First-principles data

Formula; Symmetry; Functional; Result; experiment
CuScSe2; P3m1; r2SCAN+rVV10; "density 5.36 g/cm³; energy above competing phases 14 meV/atom; cohesive energy 4.72 eV/atom"; CuScSe2 (trigonal, P-3): density = 5.39 g/cm³ (X-ray)
cadmium metatantalate; Cc, no. 9; r2SCAN; "density 8.23 g/cm³; cohesive energy 6.50 eV/atom"; -
Ba2Pt9Ag2Cd6; R-3m, no. 166; r2SCAN; "density 12.98 g/cm³; energy above competing phases 16 meV/atom; cohesive energy 4.03 eV/atom; states at Fermi level 0.34 per eV per atom"; -
ScNi4P2; P4_2/mnm, no. 136; r2SCAN; "density 6.75 g/cm³; energy above competing phases -34 meV/atom; cohesive energy 5.06 eV/atom; states at Fermi level 0.68 per eV per atom"; -
chalcopyrite lithium indium diselenide; I-42d, no. 122; r2SCAN; "density 4.41 g/cm³; energy above competing phases -83 meV/atom; cohesive energy 3.31 eV/atom"; LiInSe2 (orthorhombic, Pna21): density = 4.47 g/cm³
LiScPb; P6_3/mmc, no. 194; r2SCAN; "density 6.88 g/cm³; cohesive energy 3.35 eV/atom; states at Fermi level 0.282 per eV per atom"; -
Na2Ba2OTe2; I4/mmm, no. 139; r2SCAN+rVV10; "density 4.73 g/cm³; cohesive energy 3.97 eV/atom"; -
BaCdPb; P63/mmc; r2SCAN; "density 7.07 g/cm³; energy above competing phases -38 meV/atom; cohesive energy 2.58 eV/atom; states at Fermi level 0.05 per eV per atom"; -
potassium azide; C2/m, no. 12; r2SCAN; "density 2.02 g/cm³; energy above competing phases 23 meV/atom; cohesive energy 3.97 eV/atom"; KN3 (body-centred tetragonal, I4/mcm): density = 2.04 g/cm³
YCu3Ni4O12; Im-3; r2SCAN; "density 6.41 g/cm³; energy above competing phases -12 meV/atom; cohesive energy 4.73 eV/atom; states at Fermi level 0.17 per eV per atom"; -
MnRuOs3; P2/m, no. 10; r2SCAN; "density 17.46 g/cm³; energy above competing phases 30 meV/atom; cohesive energy 6.80 eV/atom; states at Fermi level 0.69 per eV per atom"; -
YAgTe2; P3m1; r2SCAN+rVV10; "density 5.99 g/cm³; cohesive energy 4.18 eV/atom"; density = 6.6 g/cm³ (trigonal, CuScS2 type, X-ray)
KNi5AlAs2; P4/mmm; r2SCAN; "density 6.02 g/cm³; energy above competing phases -26 meV/atom; cohesive energy 4.19 eV/atom; states at Fermi level 0.36 per eV per atom"; -
Ba2S3; Immm; PBE; "density 3.95 g/cm³; energy above competing phases 153 meV/atom; cohesive energy 4.16 eV/atom"; Ba2S3 (I41md): density = 4.13 g/cm³ (single crystal, X-ray density, X-ray diffraction)
Co2PtAl4; P4/mmm, no. 123; PBE; "density 7.04 g/cm³; energy above competing phases 79 meV/atom; cohesive energy 4.82 eV/atom; states at Fermi level 0.51 per eV per atom"; -
Ca2NiOsO6; P2_1/c, no. 14; PBE; "density 6.13 g/cm³; energy above competing phases 13 meV/atom; cohesive energy 5.39 eV/atom; states at Fermi level 0.45 per eV per atom"; -